Calculations on a (100) superlattice of rutile TiO2 and SnO2 (7 and 1 cation planes in turn, stress-free) with LDA (remark: not checked against measurements; the rutile cell can't hold a distortion that may lower it) yield a formation energy ΔEf with respect to 0.875 TiO2 + 0.125 SnO2, both in the rutile structure of 32.1 meV per formula unit.